CCoGaMo (P$\bar{6}$m2)
functional: PET-OMat-S (machine-learned potential)
E$_{form}$: -0.08 eV atom⁻¹

PtSr$_2$Zn (R3m)
functional: HSE06
E$_{form}$: -0.63 eV atom⁻¹

ordered ScAs$_{0.5}$Sb$_{0.5}$ (R$\bar{3}$m)
functional: HSE06
remark: doubtful: it includes the strain energy of another functional's geometry
E$_{form}$: -1.35 eV atom⁻¹

Co$_4$In$_3$Y$_2$ (P$\bar{3}$m1)
functional: AM05
remark: doubtful: it includes the strain energy of another functional's geometry
E$_{form}$: -0.07 eV atom⁻¹

SnW$_3$ (Pm$\bar{3}$n)
functional: LDA
E$_{form}$: 0.31 eV atom⁻¹

AlN$_5$Nb$_3$Zr (Imm2)
functional: TM
remark: doubtful: it includes the strain energy of another functional's geometry
E$_{form}$: -1.24 eV atom⁻¹

Ni$_8$W (I4/mmm)
functional: PET-OMat-S (machine-learned potential)
E$_{form}$: -0.07 eV atom⁻¹

C$_{13}$H$_6$F$_4$O$_4$Se (P2$_1$2$_1$2$_1$)
functional: rVV10
E$_{form}$: -0.50 eV atom⁻¹

Mo$_3$Nb$_2$Ta (P2/m)
functional: r2SCAN
E$_{form}$: -0.09 eV atom⁻¹

C$_8$Nb$_3$Si$_5$ (P3m1)
functional: PBEsol
E$_{form}$: 0.05 eV atom⁻¹

As$_2$LaMgNi$_2$ (P$\bar{3}$m1)
functional: RPA@r2SCAN
E$_{form}$: -0.83 eV atom⁻¹

ordered ZnSiP$_{1.5}$Sb$_{0.5}$ (C2)
functional: PBEsol
E$_{form}$: -0.18 eV atom⁻¹

ordered Mg$_{0.375}$Hg$_{0.125}$Zn$_{0.5}$S (P3m1)
functional: WC
remark: doubtful: it includes the strain energy of another functional's geometry
E$_{form}$: -0.93 eV atom⁻¹

Br$_6$KPb$_2$Tl (R3)
functional: r2SCAN
E$_{form}$: -1.34 eV atom⁻¹

Au$_3$Mo (I4/mmm)
functional: RPA@PBEsol
remark: doubtful: it includes the strain energy of another functional's geometry
E$_{form}$: 0.34 eV atom⁻¹

AuNb (P4/mmm)
functional: PBEsol
E$_{form}$: -0.16 eV atom⁻¹